{"compound": "Sr₂VN₃", "space_group": "C2/c", "method": "r2SCAN shifted to the HSE06 gap", "n (E ∥ b, λ = 589 nm)": 2.66, "principal refractive index at 589 nm (axis inclined 28° to c)": 2.68, "n(589 nm) at 28° from the a axis": 2.75}